Calculated properties

crystal, space group, system, experimental value, functional, remark, result
LiLaSe2, P-3m1, -, -, PET-OMAD-S (machine-learned potential), -, compression modulus 30 GPa
Ba2Ga2Al2Se5S3, P1, -, -, r2SCAN+D4, -, V/N 27.6 Å³ per atom
niobium(II) oxide (NbO), Pm-3m, +0.5% uniaxial strain along [111], "unstrained NbO (Pm-3m): a = 4.211 Å (X-ray diffraction), density = 7.3 g/cm³ (X-ray)", r2SCAN, -, lattice parameter along the a axis 4.221 Å; density ρ 7.214 g cm⁻³; mean nearest-neighbor separation 2.110 Å; shortest bond length from O to its first coordination sphere 2.110 Å; distance from oxygen to the furthest atom in its first coordination sphere 2.110 Å; average lateral strain -0.148 %
Ti2WAu, Ama2, -, -, PBEsol, "doubtful: the average over energy may be far from the value at the Fermi level itself, and can even change the other way", density of states N(E) averaged over approximately EF ± 0.2 eV 0.748 states/eV per atom